We ran B3LYP-D4/C-PCM with 12 explicit outer waters on the aqueous species Cu(CH2N5)2(OH)(H2O)2⁻ (square pyramidal, doublet, ligand bound by 2 ring N; ligand, in any protonation state: 5-aminotetrazolate) and found that its mean coordination bond length ⟨Cu–N(ring)⟩ is 2.001 Å, its mean copper–oxygen distance for coordinated OH⁻ is 1.947 Å, its average Cu–O distance to the coordinated water molecules is 2.220 Å, its number of solute–H···OH₂ hydrogen bonds to the outer waters is 3 and its H-bond count with outer waters (solute as acceptor) is 10.